Formula  Case  Method  Remark  Result
amorphous Fe58Nb16Si16B10 (at.%)  -  r2SCAN  a learned potential made the glass; this method failed its lab check  vibrational thermal conductivity at 300 K 0.73 W/mK
amorphous B2O3–Al2O3–SiO2–MgO (56 mol% B2O3, 16.4 mol% Al2O3, 17.2 mol% SiO2, 10.3 mol% MgO)  -  r²SCAN with HSE06's shift  a learned potential made the glass  calculated optical band gap Eg from the Tauc plot 7.329 eV; RI at 633 nm 1.490
amorphous In2O3–Al2O3–SnO2 (73.4 mol% In2O3, 10.1 mol% Al2O3, 16.5 mol% SnO2)  -  r²SCAN+rVV10  a learned potential made the glass  cv (harmonic, 500 K) 0.440 J/g·K; cv (harmonic, 600 K) 0.453 J/g·K
amorphous O66.67Zr33.33  Rh_Zr, mean of the sampled sites, Fermi energy at the valence band edge, μ_Rh from fcc Rh, μ_Zr from ω-Zr  r2SCAN  the same calculation in HSE06 failed its lab check; a learned potential made the glass  ΔHf of the defect, charge state +1 8.62 eV; ΔHf of the defect, charge state 0 9.39 eV; ΔHf of the defect, charge state -1 10.82 eV; ΔHf of the defect, charge state -2 13.59 eV; ΔHf of the defect, charge state -3 16.77 eV
amorphous Si49Al39Sr12 oxynitride with 9% N  -  r2SCAN  a learned potential made the glass  E_form -2.870 eV per atom
amorphous Zr51La20Ta19Cu10  -  r2SCAN  a learned potential made the glass; the alloy has partly unmixed; this method failed its lab check  total thermal conductivity κ_tot at 600 K 10.8 W/mK
amorphous Hf0.58Al0.42O0.99N0.53  -  r²SCAN+rVV10  a learned potential made the glass  electronic dielectric constant εel 4.64; static dielectric constant 18.2
amorphous Nb2O5–Ta2O5–GeO2 (49.1 mol% Nb2O5, 36.1 mol% Ta2O5, 14.8 mol% GeO2)  -  r2SCAN  a learned potential made the glass  static dielectric constant 21.011